Simulation summary

- Si<sub>2</sub>ON<sub>2</sub> (space group Cmc2<sub>1</sub>), Mn<sub>Si</sub> center: r2SCAN Mn local moment for q = -1 (PAW sphere) 3.55 Bohr magnetons, Mn local moment for q = -2 (PAW sphere) 4.32 Bohr magnetons